| crystal | space group | system | theory | remark | surface energy per unit area [J/m2] | expt. |
|---|---|---|---|---|---|---|
| GaAl4P5 | R3m | (11-20) surface, 7.8 Å film | SCAN | doubtful: it includes the strain energy of another functional's geometry | 1.02 | - |
| face-centered cubic Ir | - | (001) facet, thickness t = 11.6 Å | PET-MAD-S 1.6 (machine-learned potential) | - | 3.00 | - |
| AgCu | P3m1 | (11-20) facet, thickness t = 6.9 Å | DFT-PBEsol | - | 1.25 | - |
| Fe2Pt3Ni | P2/m | (001) facet, thickness t = 6.6 Å | RPBE | doubtful: it includes the strain energy of another functional's geometry | 1.56 | - |
| HfPdBi | I4mm | (110) surface, 11.9 Å film | PET-OMat-S (machine-learned potential) | - | 0.91 | - |
| PtSTe | P3m1 | (11-20) surface, 7.7 Å film | DFT-PBEsol | - | 1.06 | - |
| TiVO4 | Cmmm | (100) facet, thickness t = 6.4 Å | DFT-PBEsol | - | 0.34 | - |
| B3 MgSe | - | (110) facet, thickness t = 8.4 Å | vdW-DF | - | 0.56 | - |
| LiBGeO4 | I-4 | (100) surface, 4.5 Å film | SevenNet-0+D3(BJ) (machine-learned potential) | - | 1.43 | - |
| Ga6P3Sb2As | C2 | (100) facet, thickness t = 18.4 Å | DFT-r2SCAN | - | 0.62 | - |
| CsAuO | Cmcm | (100) facet, thickness t = 8.7 Å | DFT-PBEsol | - | 0.24 | - |
| AuIn2 | Fm-3m | (111) facet, thickness t = 7.5 Å | DFT-PBEsol | - | 0.65 | - |
| Au2Cu | P-3m1 | (0001) facet, thickness t = 20.1 Å | DFT-r2SCAN | doubtful: it includes the strain energy of another functional's geometry | 0.72 | - |
| Ba2AgSb | Fm-3m | (110) surface, 11.8 Å film | DFT-PBE | - | 0.42 | - |
| A-type La2O3 | - | (0001) facet, thickness t = 12.1 Å | PBE+D3 | - | 1.03 | - |
| L12 AuCu3 | - | (111) facet, thickness t = 8.6 Å | DFT-PBEsol | - | 1.42 | - |
| δ-H4NBr | - | (110) facet, thickness t = 8.4 Å | PET-OMAD-S+D3(BJ) (machine-learned potential) | - | 0.28 | - |
| FeCoB | Ima2 | (010) facet, thickness t = 5.0 Å | PET-OMat-S (machine-learned potential) | - | 3.19 | - |
| Hf2TiC3 | Immm | (001) facet, thickness t = 4.8 Å | PET-OMat-S (machine-learned potential) | - | 3.39 | - |
| delta-WN | P-6m2 | (11-20) facet, thickness t = 10.0 Å | DFT-r2SCAN | - | 1.86 | - |
| epsilon-FeSi | P2_13 | (001) facet, thickness t = 11.1 Å | DFT-PBEsol | doubtful | 2.70 | - |
| LaI | P6_3/mmc | (11-20) facet, thickness t = 6.0 Å | PET-OMat-S (machine-learned potential) | - | 0.48 | - |
| orthorhombic PtSi | - | (010) facet, thickness t = 9.1 Å | PET-OMat-S (machine-learned potential) | - | 1.39 | - |
| ordered W0.25Mo0.75 | R-3m | (0001) facet, thickness t = 4.6 Å | DFT-PBEsol | doubtful: it includes the strain energy of another functional's geometry | 3.41 | - |
| WC-type VN | P-6m2 | (11-20) surface, 5.4 Å film | DFT-PBEsol | - | 3.61 | - |
| ScAlN2 | P3m1 | (11-20) surface, 8.3 Å film | DFT-PBEsol | - | 1.57 | - |
| ilmenite-type LiAsO3 | R-3 | (11-20) surface, 9.6 Å film | DFT-PBE | doubtful: it includes the strain energy of another functional's geometry | 0.82 | - |
| LaNiGa2 | Cmmm | (100) facet, thickness t = 6.4 Å | DFT-r2SCAN | doubtful: it includes the strain energy of another functional's geometry | 1.28 | - |
| rock-salt NaCl | Fm-3m | (001) surface, 8.4 Å film | DFT-r2SCAN | - | 0.20 | surface energy 0.3 J/m² ((001) face, extrapolated to 0 K, cleavage or contact angle) |
| GaP | R-3m | (0001) facet, thickness t = 6.4 Å | PET-MAD-S 1.6 (machine-learned potential) | - | 0.95 | GaP (zinc-blende, F-43m): surface energy 1.9 J/m² ((110) face) |
| CsZrBr3 | P6_3/mmc | (10-10) facet, thickness t = 13.8 Å | DFT-PBEsol | - | 0.10 | - |
| InAl2Sb3 | P3m1 | (11-20) surface, 6.7 Å film | CHGNet 0.3.0 (machine-learned potential) | - | 0.25 | - |